Simulation summary

Au3 Ca2 Si4 Zn1 (space group #115) by DFT (r2SCAN) → average Bader charge of Ca 1.44 e, average Bader charge of Au -1.31 e, average Bader charge of Zn 0.21 e, average Bader charge of Si 0.21 e
Al1 Rh2 Ti1 (space group #225) by DFT (r2SCAN) → electronic DOS at the Fermi energy 0.72 per eV per atom
TiNi12Si3 (space group P4/mmm) by DFT (r2SCAN) → elastic stiffness constant C11 329 GPa, elastic stiffness constant C12 184 GPa, elastic stiffness constant C13 187 GPa, elastic stiffness constant C33 325 GPa, elastic stiffness constant C44 149 GPa, elastic stiffness constant C66 143 GPa
Ce1 Na1 O6 Ti2 (space group #31) by r²SCAN+U → density of states effective mass for electrons 1.4 mₑ, conduction-band effective DOS at 300 K 3.9e+19 cm^-3, energy distance to the next-lowest conduction band with the same spin orientation 0.02 eV, density of states effective mass of holes 34 mₑ, 300 K effective density of valence-band states N_V 5e+21 cm^-3, energy offset ΔE to the next same-spin valence band 2.04 eV